First-principles data

Bi2O2S (bismuth oxysulfide) (Pnnm) by r2SCAN -> share of O p in the valence edge 18 %
PbCu2O2 (C2/c) by r2SCAN -> share of O p in the valence edge 21 %, share of Cu d in the valence edge 64 %
CsFeO2 (I-42d) by r2SCAN -> share of O p in the valence edge 59 %
RbNi2O4 (P21/m) by r2SCAN -> share of O p in the valence edge 61 %